Ga4Al3As7 (space group R3)
functional: B3LYP
remark: doubtful: the result may owe much to the strain of another method's geometry
theoretical electronic band gap: 2.26 eV

W3PtS6Se2 (space group P3m1)
functional: HLE17
theoretical electronic band gap: 0.00 eV

ordered Cd0.875Zn0.125Se0.125Te0.875 (space group R3m, No. 160), ε_biax = -1% in the (0001) plane
functional: DFT-PBEsol
theoretical electronic band gap: 0.34 eV

ordered Cd0.75Hg0.25S (space group R3m, No. 160), ε_biax = +3% in the (11-20) plane
functional: MN15
theoretical electronic band gap: 2.53 eV

BiSbSe3, two-dimensional (2D) nanosheet
functional: DFT-PBEsol
theoretical electronic band gap: 0.56 eV

LaAlP2O6 (space group R-3m, No. 166)
functional: DFT-HSE06
theoretical electronic band gap: 4.25 eV

HfPd5Al4 (space group P4/mmm, No. 123)
functional: r²SCAN+SOC
theoretical electronic band gap: 0.00 eV

PN2Cl5 (space group P1, No. 1)
functional: PBEsol+D3
theoretical electronic band gap: 2.75 eV

AgHg2InS4 (space group Pmn21)
functional: DFT-HSE06
theoretical electronic band gap: 1.03 eV

ordered Sc0.6Al0.4N (space group I-4m2, No. 119), constrained to the Sc3Ga2N5 lattice
functional: B3PW91
theoretical electronic band gap: 3.60 eV

PtSCl2 (space group P-1, No. 2), ε_biax = -2.4% in the (100) plane
functional: DD-RSH-CAM
theoretical electronic band gap: 3.51 eV

W2TiS2Se4 (space group P3m1), -1.2% uniaxial strain along [11-20]
functional: r²SCAN+rVV10
theoretical electronic band gap: 0.00 eV

C3H5N3O8 (space group Cmc21)
functional: DFT (LDA)
theoretical electronic band gap: 3.52 eV

CaTiO3 (space group I4/m, No. 87)
functional: DFT-HSE06
theoretical electronic band gap: 5.15 eV
experimental value: CaTiO3 (Pnma): band gap = 3.6 eV (approximate)

SrBi2O6 (space group P-31m)
functional: MN12-SX
theoretical electronic band gap: 2.80 eV
experimental value: optical gap = 1.93 eV (diffuse reflectance)

WNi4 (space group I4/m, No. 87), constrained to the MnNi4 lattice
functional: HSE12
theoretical electronic band gap: 0.00 eV

ordered Ga0.125Al0.875P0.25As0.75 (space group Pm, No. 6), ε_biax = +2% in the (100) plane, all other strains zero
functional: DFT-HSE06
theoretical electronic band gap: 2.05 eV

AlB2-type VB2
functional: DFT-HSE06
theoretical electronic band gap: 0.00 eV
experimental value: band gap = 0 eV (a metal, no gap)

Cr3Au5 (space group Cmmm), at 4 GPa
functional: DFT-HSE06
remark: not the ground state
theoretical electronic band gap: 0.00 eV

L12 PuAl3, ε_biax = +4.5% in the (001) plane
functional: DFT-HSE06
theoretical electronic band gap: 0.00 eV

Sc3Pt4Zn2 (space group C2/m)
functional: HISS+SOC
theoretical electronic band gap: 0.00 eV

Ni9InSn2 (space group P-6m2, No. 187)
functional: DFT-PBEsol
theoretical electronic band gap: 0.00 eV

SnS2 (space group P21/c, No. 14), ε_biax = -1% in the (100) plane
functional: SCAN
theoretical electronic band gap: 2.34 eV
experimental value: unstrained SnS2 (hexagonal, P-3m1): band gap = 2.3 eV

Bi2RuScO6 (space group P4/mmm, No. 123)
functional: DFT-PBEsol
theoretical electronic band gap: 0.00 eV